First-principles data

| compound | symmetry | system | theory | remark | result |
|---|---|---|---|---|---|
| PdTe2 | P-3m1 | (10-10) surface, ending in Te over Pd | r2SCAN+rVV10 | - | mean of the two principal surface stresses (tension positive) 1.9 N/m |
| Y5Si4 | Pnma | dilute B solute on Si's site | r²SCAN | with a chemical potential of -1.37 eV for the replaced atom | heat of solution ΔH_sol from the pure element 0.15 eV |
| Ti5C4N | R-3m | (10-11) surface, ending in half a plane of C over Ti, C, Ti, C, Ti and C | r²SCAN | - | work function Φ 4.34 eV |
| TeSe₂ | R-3m | - | r2SCAN+rVV10 | - | energy per unit area required to peel a layer from the bulk 12.3 meV/Å²; exfoliation energy E_exf 55 meV per atom; exfoliation energy for a more favorable stacking order 20.7 meV/Å² |
| CaAl₂Te₄ | P4/nbm | thulium on the calcium site, at the chemical potential limit most favorable to the defect | r2SCAN+rVV10 with HSE06 band edges | further charges may be stable | defect formation energy at the valence band maximum (q = +1) -0.47 eV; defect formation energy at the valence band maximum (q = 0) 1.48 eV |
| monoclinic HfO₂ | - | lutetium on the hafnium site paired with magnesium on the hafnium site | HSE | - | Eb (Fermi energy at mid-gap, > 0 is attractive) -0.32 eV; Eb (Fermi energy at the conduction band edge, > 0 is attractive) -0.32 eV |
| C20H14O2 | P-1 | O vacancy, in equilibrium with the phases into which the crystal would decompose | r2SCAN+rVV10 with HSE06 band edges | - | defect formation energy E^f for a mid-gap Fermi level 1.97 eV |
| pyrochlore Lu₂Ti₂O₇ | Fd-3m | (110)-oriented surface, terminated by half a layer of LuTi, with 2 O beneath, from the bulk band edges | HSE | - | CBM depth below vacuum 2.76 eV |
| TiNb3S6 | P6322 | (10-10) surface, ending in half a plane of Nb2S4 over TiNb2S4 | r²SCAN | - | work function Φ 4.42 eV |
| YSc₂Zn | Immm | (001)-oriented surface, Sc-terminated, with Sc beneath | r²SCAN | - | work function Φ 3.58 eV |
| MnB4O7 | Cmcm | (100) surface, ending in O over B | r2SCAN+U | - | height of occupied surface states above the valence-band maximum (VBM) 0.63 eV; mean of the two principal surface stresses (tension positive) 2.3 N/m |
| ordered Hf₀.₅Zr₀.₅O₂ | Pc | gallium on the hafnium site paired with yttrium on the zirconium site, atomically ordered alloy | PBE0 | - | ε(0/2-) − Ev 1.76 eV |
| Fe₃AlSi₂ | P4/mmm | (100)-oriented surface, terminated by half a layer of Fe, with AlSi₂ beneath | r²SCAN | - | work function Φ 4.02 eV |
| corundum (Al₂O₃) | - | magnesium on the aluminum site paired with nitrogen on the oxygen site | HSE | Mg_Al–N_O(-2) is lower with its parts further apart | ε(-/2-) − Ev 3.97 eV; Ec − ε(-/2-) 4.14 eV |
| SrLaRh₄ | F-43m | (110)-oriented surface, terminated by 2 Rh, with SrLaRh₂ beneath | r²SCAN | - | work function Φ 3.59 eV |
| Ca₃Ir | Cmcm | - | r2SCAN+rVV10 | - | Ca–Ir nearest-neighbor distance 2.88 Å |
| RbLaF₄ | Pnma | (001)-oriented surface, Rb-terminated, with F beneath, from the bulk band edges | r²SCAN | - | IP 6.79 eV |
| V₇O₁₃ | P-1 | (001)-oriented surface, terminated by half a layer of O, with O and 2 V beneath | r²SCAN | - | work function Φ 4.60 eV |
| chalcopyrite BeSiAs₂ | I-42d | vacant silicon site | r2SCAN with HSE06 band edges | further charges may be stable | ε(2+/+) − Ev 0.04 eV; Ec − ε(2+/+) 1.62 eV; ε(+/0) − Ev 0.47 eV; Ec − ε(+/0) 1.19 eV; ε(0/2-) − Ev 1.26 eV; Ec − ε(0/2-) 0.40 eV |
| zincblende SiC | - | interstitial ruthenium atom, at the chemical potential limit most favorable to the defect | r2SCAN with HSE06 band edges | further charges may be stable | defect formation energy E^f for a mid-gap Fermi level 7.19 eV |
| ThCr2Si2-type BaRh₂As₂ | I4/mmm | (101)-oriented surface, As-terminated, with Rh beneath | r²SCAN | - | mean of the two principal surface stresses (tension positive) 0.6 N/m |
| Ba₈Pd₃Cu | R-3m | - | r2SCAN+rVV10 | - | calculated bandgap in the monolayer limit 0.00 eV |
| Cd₂SnSiP₄ | I-4 | antimony on the tin site | r2SCAN with HSE06 band edges | - | emission bandwidth at room temperature for hole capture by a center of charge 0 0.28 eV |
| BiScSe3 | P21/m | - | r2SCAN+rVV10 | - | calculated band-gap energy 1.16 eV |